| Crystal | System | Theory | Remark | Result | expt. |
|---|---|---|---|---|---|
| wurtzite AlN | - | HSE06 | - | maximum Gamma-point phonon wavenumber with the LO-TO correction 930 cm⁻¹ | zone-centre LO phonon 888 cm⁻¹ (wurtzite, A1 (E parallel to c)) |
| FeB-type YNi | - | BEEF-vdW | - | heat of formation -0.47 eV per atom | - |
| NH₄Cl phase III | - | rVV10 | - | unit-cell parameter a 3.821 Å | - |
| Dy₃Ga₅O₁₂ garnet | on the r2SCAN+rVV10 structure | r2SCAN | of the electrons alone, at long wavelengths | refractive index 1.96; Δn 0.000 | - |